Computed values

formula & space group & system & theory & remark & energy per atom referenced to the P3m1-ordered phase with 33% unlike pairs [meV per atom] \\
\hline
monoclinic LiGeBiSe$_{3}$ & #8 & - & MS1 & doubtful: it includes the strain energy of another functional's geometry & 5.603 \\
Pt3SeS3Te2 & P3m1 & P3m1 order with 17% unlike pairs & PET-OMAD-S (machine-learned potential) & doubtful: it includes the strain energy of another functional's geometry & 5.603 \\
Sn3S2Se2Te2 & P-3m1 & P3m1 order with 17% unlike pairs & HSE06+D3(BJ) & doubtful: it includes the strain energy of another functional's geometry & -0.427 \\
trigonal Zr$_{3}$S$_{2}$Se$_{2}$Te$_{2}$ & #156 & P3m1-type order, 17% pairs of dissimilar atoms & PET-OMAD-S (machine-learned potential) & doubtful: it includes the strain energy of another functional's geometry & 2.182 \\
trigonal Ga$_{3}$PAsSb & #156 & P3m1-type order, 17% pairs of dissimilar atoms & DFT-PBEsol & - & -1.672 \\